DFT results

When Li(100) (Im-3m) grown on Nb3Pt(100) (Pm-3n) is calculated with r2SCAN+rVV10, the interfacial work of separation is 2.26 J m⁻², the shortest interatomic distance across the interface is 2.55 Å and the work function of the film minus that of the substrate is -1.37 eV.
When MgO(100) (Fm-3m) on top of Ba2PbO4(001) (I4/mmm) is calculated with r2SCAN+rVV10 with HSE06 band edges, the valence-band edge of the film above that of the substrate is -0.0213 eV and the conduction-band edge of the film above that of the substrate is 4.26 eV.
When YN(100) (Fm-3m) grown on Ca2ZnN2(001) (I4/mmm) is calculated with r2SCAN+rVV10, the interfacial work of separation is 2.40 J m⁻², the shortest interatomic distance across the interface is 2.36 Å and the interface dipole is 1.90 eV.
We ran r2SCAN+rVV10 with HSE06 band edges on Pnma MoO3(100) on Pa-3 RuSe2(100) and found that its valence-band edge of the film above that of the substrate is -1.58 eV and its conduction-band edge of the film above that of the substrate is 0.394 eV.
When MnTe(11-20) (P6_3/mmc) on top of ZrGeO4(112) (I4_1/a), lattice match 2 is calculated with r2SCAN+rVV10 with HSE06 band edges, the valence-band edge of the film above that of the substrate is 4.63 eV and the conduction-band edge of the film above that of the substrate is -0.127 eV.
When RbErS2(0001) (R-3m) grown on Ge(100) (Fd-3m), lattice match 2 is calculated with r2SCAN+rVV10, the interfacial work of separation is 0.401 J m⁻², the shortest interatomic distance across the interface is 3.56 Å and the interface dipole is -3.29 eV.
We ran r2SCAN+rVV10 on InGaN2(100) (Pmc2_1) [wurtzite (11-20)] grown on BaCu2O2(001) (I4_1/amd), lattice match 2 and found that its interfacial work of separation is 2.53 J m⁻², its shortest interatomic distance across the interface is 1.85 Å and its interface dipole is 1.76 eV.
We ran r2SCAN+rVV10 with HSE06 band edges on Fm-3m Ag(110) on F-43m ZnSe(110) (remark: this method failed a lab check: a barrier's change between two metals on one substrate) and found that its Φ_Bn is 1.03 eV and its Φ_Bp is 1.31 eV. As measured, Ag on ZnSe has a Schottky barrier for electrons of 1.22 eV (300 K, n-type).
When Sr3Si2As4 (space group C2/c) is calculated with r2SCAN+rVV10, the shear modulus G is 33 GPa and the Young's modulus E is 81 GPa.
We ran r2SCAN on TiAl3-type Pd3In and found that its cell volume per atom is 16.0 A^3/atom.
We ran r2SCAN+rVV10 on bilayer NbOsSe4 and found that its normal traction–separation stiffness is 58.7 GPa/nm, its shear-mode force constant per unit area is 20.9 GPa/nm and its interlayer distance between facing atomic planes is 2.67 Å.
We ran r2SCAN on Ca3AsBr3 (space group Pm-3m) and found that its total magnetic moment per atom is 0.00 μB/atom.
We ran r2SCAN+rVV10 on Pm-3m SrHg(110) on P63/mmc BN(0001) (remark: this method failed a lab check: work of separation) and found that its interfacial work of separation is 0.324 J m⁻².
We ran r2SCAN+rVV10 with HSE06 band edges on BeO(10-10) (P6_3mc) on top of PbSe(100) (Fm-3m) and found that its valence-band edge of the film above that of the substrate is -3.76 eV and its conduction-band edge of the film above that of the substrate is 5.52 eV.
When Bi3Se4(0001) (R-3m) grown on C(111) (Fd-3m) is calculated with r2SCAN+rVV10, the shortest interatomic distance across the interface is 1.97 Å.
When P63/mmc SrIn2P2(0001) on P42/nmc Zn3P2(101) is calculated with r2SCAN+rVV10 with HSE06 band edges, the valence-band edge of the film above that of the substrate is 0.350 eV and the conduction-band edge of the film above that of the substrate is 0.181 eV.
When NiSi3P4(102) (I-42m) on top of HfO2(110) (Pca2_1) is calculated with r2SCAN+rVV10 with HSE06 band edges, the valence-band edge of the film above that of the substrate is 3.98 eV and the conduction-band edge of the film above that of the substrate is -1.15 eV.
When the (121) surface of CaMg5Zn2 (space group Immm) is calculated with r2SCAN, the work function Φ is 3.65 eV.
We ran r2SCAN with HSE06 band edges on ScTa on amorphous HfO2 (remark: a learned potential made the glass; doubtful) and found that its Φ_Bp is 4.58 eV.
We ran r2SCAN on Li2Mg2Ga (space group Cmcm) and found that its formation enthalpy is -0.17 eV atom⁻¹.
We ran r2SCAN with HSE06 band edges on Pb on amorphous Al2O3 (remark: a learned potential made the glass; doubtful) and found that its Φ_Bp is 4.21 eV.
We ran r2SCAN+rVV10 on CoPt(001) (P4/mmm) grown on Ga2O3(100) (C2/m) and found that its shortest interatomic distance across the interface is 2.15 Å and its interface dipole is 0.289 eV.
We ran r2SCAN+rVV10 on Ir2P(100) (Fm-3m) grown on TiN(100) (Fm-3m) and found that its interfacial work of separation is 3.10 J m⁻², its shortest interatomic distance across the interface is 2.21 Å and its work function of the film minus that of the substrate is 2.44 eV.
We ran r2SCAN+rVV10 with HSE06 band edges on NiO(100) (Fm-3m) on top of BaHfN2(001) (P4/nmm) and found that its valence-band edge of the film above that of the substrate is -0.967 eV and its conduction-band edge of the film above that of the substrate is 1.52 eV.